Simulation summary

crystal	system	theory	remark	core-level In 3d binding-energy shift (relative to its element's mean in the defect-free film, mean over 7 sites where that is In) [eV]	core-level In 3d binding-energy shift (relative to its element's mean in the defect-free film, lowest of 7 sites where that is In) [eV]	core-level In 3d binding-energy shift (relative to its element's mean in the defect-free film, highest of 7 sites where that is In) [eV]	core-level In 3d binding-energy shift (relative to its element's mean in the defect-free film, mean over the 4 sites where it's bonded to 5 O and 1 H) [eV]
amorphous oxide with a metal composition of In:Ga:Zn = 5:1:3	nearest metal to an H on metal at an O vacancy holding one H (charge +1)	r2SCAN ΔSCF	not checked against measurements; a learned potential made the glass; without the cell's charged background, about 0.2 eV higher per unit of positive charge; some sites aren't minima in HSE06; some sites include a lasting rearrangement of the glass	0.24	-0.05	0.80	0.16